DFT results

rev-vdW-DF2 gives the reaction CoH(PF3)* → CoH* + PF3* on Si-terminated CoSi2(111) (remark: the barrier may be too low, as DFT didn't follow the whole path) a Co–P distance in the transition state, breaking bond of 3.46 Å, a magnitude of the TS imaginary frequency with the slab atoms held fixed of 40 1/cm, a net QTAIM charge on the adsorbate in the transition state of -0.49 e and a ZPVE correction to the forward barrier height of -0.05 eV.